Simulation summary

Calculations on Ti2RuO (space group P4/nmm) with DFT-r2SCAN yield a calculated density of 6.80 g/cc, a formation energy with respect to competing phases of 104 meV atom⁻¹, an energy of cohesion of 6.34 eV atom⁻¹ and an electronic DOS g(E<sub>F</sub>) of 0.35 per eV per atom.

Calculations on Mg<sub>7</sub>Mn<sub>5</sub>V<sub>4</sub>O<sub>16</sub> (space group No. 115) with DFT-r2SCAN yield a calculated bandgap energy of 1.35 eV.

Calculations on Pd<sub>3</sub>Au<sub>8</sub> (space group No. 12) with DFT-r2SCAN yield a shear modulus μ of 36 GPa and a Young's modulus of 100 GPa.

Calculations on VF4 (space group I4/mmm) (element: V) with r2SCAN+U+V (U and V by linear response) yield a highest r2SCAN+U+V on-site magnetic moment of 0.78 μ_B.

With r2SCAN+rVV10, we obtain for WOI<sub>2</sub> (space group No. 6) a calculated bandgap energy of 0.69 eV.

Calculations on YNiZn<sub>4</sub> (space group No. 63) with DFT-r2SCAN yield a mean atomic volume of 16.4 Å^3/atom.

With r2SCAN+rVV10, we obtain for GeSiN2S (space group P-1) a formation energy from the elements of -0.66 eV atom⁻¹.

Calculations on Co<sub>6</sub>BeSi<sub>12</sub> (space group No. 12) with DFT-r2SCAN yield a mean atomic volume of 12.0 Å^3/atom.